HfTa (space group P-3m1); PET-OMat-S (machine-learned potential); volume per atom: 20.3 Å³/atom
GeSb2SeTe3, 2D sheet, -2.4% biaxial strain in its plane; HSE (remark: doubtful); EA: 4.20 eV
Ga8TeSe7 (space group #156), -2.4% biaxial strain in the (0001) plane, other dimensions held; PBEsol+D3; calculated direct gap Eg,dir: 0.559 eV
NbTaZrN3 (space group #15), -0.5% uniaxial strain along [001]; DFT-LDA; density of electronic states g(E) within roughly 0.4 eV on either side of the Fermi level: 0.331 states/eV per atom; strain energy Es: 0.255 meV/atom; stress along the uniaxial loading direction (positive for tension): -1.735 GPa
Ti3Fe6Sn2C (space group P-3m1); GGA-PBEsol; density of electronic states g(E) within roughly 0.4 eV on either side of the Fermi level: 0.600 states/eV per atom
MnFe3 (space group C2/m), +1% biaxial strain in the (001) plane; PET-OMat-S (machine-learned potential); strain energy Es: 1.019 meV/atom; half-trace of the in-plane stress tensor (compression negative): 1.467 GPa
fluorite-type SrCl2 (space group Fm-3m); GW (G0W0@PBE); calculated bandgap energy: 7.49 eV; vs observed: band gap = 7.5 eV
tetragonal double perovskite WCdSr2O6, at 10 GPa; LAK; calculated bandgap energy: 3.67 eV
Hf2ZrSnO8 (space group Pmm2); rSCAN; calculated bandgap energy: 2.91 eV
GeBi2Sb2Te7 (space group #164), -1.5% uniaxial strain along [11-20]; rev-vdW-DF2; volume per atom: 32.3 Å³/atom
Zn3CdS2Se2 (space group #35), +2.4% biaxial strain in the (100) plane, other dimensions held; PBEsol+D3; calculated bandgap energy: 1.18 eV
FeKCl3 (space group #62), +1.5% biaxial strain in the (010) plane; MACE-MPA-0 (machine-learned potential); strain energy Es: 1.412 meV/atom; half-trace of the in-plane stress tensor (compression negative): 0.597 GPa